Formula & System & Theory & Remark & Result \\
\hline
substitutional Ti on one Al site 5.4 Å below the Al-terminated Al$_3$Ti(110) surface & - & BEEF-vdW on rescaled rev-vdW-DF2 geometries & the same calculation in rev-vdW-DF2 missed its lab check on pure metals & substitution energy (Ti taken from solid Ti, Al returned to solid Al) 0.79 eV \\
substitutional W at the Ni site 1.7 Å below the Ni/Si-terminated NiSi(111) surface & c > a > b cell setting & r2SCAN+rVV10 on rescaled rev-vdW-DF2 geometries & the same calculation in rev-vdW-DF2 missed its lab check on pure metals & substitution energy (W taken from solid W, Ni returned to ferromagnetic solid Ni) 1.95 eV; segregation energy (from the like site 4.0 Å deep, negative if this site is favored) -0.08 eV \\
Hf in place of one Al atom in the top plane of the Al-terminated Al3Ta(110) surface & - & rev-vdW-DF2 & this method missed its lab check on pure metals & substitution energy (Hf taken from solid Hf, Al returned to solid Al) 1.37 eV; segregation energy (from the like site 5.3 Å deep, negative if this site is favored) 0.12 eV \\
Cl in place of one Si atom 4.5 Å below the Mo/Si-terminated tetragonal MoSi2(110) surface & - & RPBE on rescaled rev-vdW-DF2 geometries & the same calculation in rev-vdW-DF2 missed its lab check on pure metals & substitution energy (Cl taken from gaseous HCl minus ½ H2, Si returned to solid Si) 4.53 eV \\
F substituting for one Al atom in the top layer of Al/Rh-terminated RhAl(110) & F displaced from the lattice site after relaxation & rev-vdW-DF2 & this method missed its lab check on pure metals; metastable, as the impurity lies over 1 eV lower away from the site & substitution energy (F taken from gaseous HF minus ½ H2, Al returned to solid Al) 2.82 eV; segregation energy (from the like site 4.3 Å deep, negative if this site is favored) -2.13 eV \\
Pd_Ir defect 2.2 Å below the Ir(111) surface & - & rev-vdW-DF2 & this method missed its lab check on pure metals & substitution energy (Pd taken from solid Pd, Ir returned to solid Ir) 0.38 eV; segregation energy (from the like site 4.4 Å deep, negative if this site is favored) -0.01 eV \\
Ge in place of one Si atom in the top plane of the Si-terminated Mo3Si(110) surface & - & rev-vdW-DF2 & this method missed its lab check on pure metals & substitution energy (Ge taken from solid Ge, Si returned to solid Si) -0.05 eV; segregation energy (from the like site 3.2 Å deep, negative if this site is favored) -0.69 eV \\
Hf_W defect 1.5 Å below the W(100) surface & - & RPBE on rescaled rev-vdW-DF2 geometries & the same calculation in rev-vdW-DF2 missed its lab check on pure metals & substitution energy (Hf taken from solid Hf, W returned to solid W) 0.18 eV; segregation energy (from the like site 4.6 Å deep, negative if this site is favored) -0.06 eV \\
substitutional N on one Si site 1.9 Å below the Si-terminated PtSi(011) surface & N relaxes to an off-site position, axes chosen so that b < a < c & r2SCAN+rVV10 on rescaled rev-vdW-DF2 geometries & the same calculation in rev-vdW-DF2 missed its lab check on pure metals; metastable, as a structure with a displaced host atom lies lower & substitution energy (N taken from gaseous NH3 minus 3/2 H2, Si returned to solid Si) 3.54 eV \\
Sn_Ru defect 4.3 Å beneath the Al-terminated (100) surface of RuAl & - & rev-vdW-DF2 & this method missed its lab check on pure metals & substitution energy (Sn taken from solid α-Sn, Ru returned to solid Ru) 1.22 eV \\
one iodine atom incorporated on the silicon sublattice in the outermost plane of the silicon-terminated (10$\bar{1}$2) face of NbSi$_2$ & I displaced from the lattice site after relaxation & rev-vdW-DF2 & this method missed its lab check on pure metals & substitution energy (I taken from gaseous HI minus ½ H2, Si returned to solid Si) -1.27 eV; segregation energy (from the like site 4.1 Å deep, negative if this site is favored) -4.17 eV \\
MnP-type RhSi(011) slab in which one Rh atom 3.3 Å below the Si-terminated surface is replaced by Al & c > a > b cell setting & rev-vdW-DF2 & this method missed its lab check on pure metals & substitution energy (Al taken from solid Al, Rh returned to solid Rh) 1.41 eV \\